Computed values

PBEsol (partly with r2SCAN force constants) + T-matrix and Boltzmann transport predicts that carbon on the oxygen site (C_{O}) in rutile tin(IV) oxide (P42/mnm, #136) (net charge -1, 1 unpaired e⁻, 1E20 defects/cc, free-carrier scattering omitted) (remark: the same calculation in r2SCAN missed its lab check on dopants that give free carriers; the defect's scattering is probably a little low; leaves out scattering by the defect's spin or reorientation) has a mean phonon-defect scattering rate (1.5 THz) of 0.36 ns⁻¹, a mean phonon-defect scattering rate (2 THz) of 1.3 ns⁻¹, a mean phonon-defect scattering rate (3 THz) of 26 ns⁻¹, a mean phonon-defect scattering rate (4 THz) of 25 ns⁻¹, a mean phonon-defect scattering rate (6 THz) of 43 ns⁻¹ and a mean phonon-defect scattering rate (8 THz) of 42 ns⁻¹. HSE06 (partly with r2SCAN force constants) + T-matrix and Boltzmann transport predicts that arsenic on the oxygen site (As_{O}) in rhombohedral IGZO (R3m, #160) (ordered model, neutral defect with 1 unpaired electron, O site with 1 Ga and 3 Zn nearest neighbors, defect density 1e20 cm⁻³) (remark: the same calculation in r2SCAN missed its lab check; leaves out scattering by the defect's spin or reorientation; the real, disordered material conducts heat much less well) has a mean phonon-defect scattering rate (0.5 THz) of 0.21 ns⁻¹, a mean phonon-defect scattering rate (1 THz) of 5.4 ns⁻¹, a mean phonon-defect scattering rate (1.5 THz) of 99 ns⁻¹, a mean phonon-defect scattering rate (2 THz) of 240 ns⁻¹, a mean phonon-defect scattering rate (3 THz) of 93 ns⁻¹ and a mean phonon-defect scattering rate (4 THz) of 92 ns⁻¹.